Simulation summary

When Be₂Zn₂STe₃ (Cm) (biaxial ε_∥ = +1%, (001) plane) is calculated with MACE-MPA-0 (machine-learned potential), the atomic volume is 23.9 Å³ per atom. We ran PBEsol on Pt₂Ni₂SiGe₃ (Pm) (uniaxial [001] strain of +1%) and found that its unit-cell edge length a is 5.370 Å, its lattice constant b is 3.549 Å, its lattice constant c is 6.044 Å, its ρ is 10.86 g/cm^3, its mean nearest-neighbour distance is 2.375 Å and its shortest Pt nearest-neighbour distance is 2.410 Å. When Al₂NP (P3m1) is calculated with RPBE+D3 (remark: without LO-TO splitting), the highest Γ-point phonon frequency is 640 cm-1. We ran PBEsol on Zr₂WTiSi₄ (Pm) and found that its density of states within about 0.2 eV of the Fermi energy is 0.516 states/eV per atom. We ran PBE on Ta₃Mo₂C₅ (Immm) (+2% equibiaxial strain in (100), other strain components zero) and found that its density of states within about 0.2 eV of the Fermi energy is 0.472 states/eV per atom, its energy difference ΔE with respect to the unstrained lattice is 20.34 meV/atom and its average in-plane stress (tensile positive) is 14.22 GPa. We ran MS2 on CoCuAl2 (P4/mmm) and found that its total magnetic moment per atom is 0.16 μB/atom. We ran PBEsol on tetragonal dimolybdenum nitride (biaxial ε_∥ = +1.2%, (001) plane) and found that its unit-cell edge length a is 4.266 Å, its lattice constant c is 7.858 Å, its ρ is 9.562 g/cm^3, its mean nearest-neighbour distance is 2.063 Å, its shortest Mo nearest-neighbour distance is 2.063 Å and its longest Mo–neighbour distance in the first coordination sphere is 2.135 Å. In experiments on unstrained Mo2N (tetragonal, I41/amd), a = 4.21, c = 8.06 Å. In experiments on unstrained Mo2N (β, tetragonal, I41/amd), the density is 9.3 g/cm³. We ran PBEsol on AgBSi (P6₃/mmc) (at 2.5 GPa) and found that its theoretical band gap is 0.00 eV. We ran LDA on FeNiSSe (Pmm2) (biaxial ε_∥ = -1%, (001) plane) and found that its density of states within about 0.4 eV of the Fermi energy is 0.730 states/eV per atom and its highest spin moment of any atom is 2.220 Bohr magnetons. We ran PBE0@PBE on tetragonal caesium lead iodide and found that its theoretical band gap is 2.82 eV. When ZrTi2N3 (P-3m1) (-1.5% biaxial strain in the (10-10) plane) is calculated with PBEsol, the atomic volume is 9.9 Å³ per atom. When In₂Ga₃AlSb₆ (Cm) is calculated with SevenNet-l3i5 (machine-learned potential), the bulk modulus B is 33 GPa.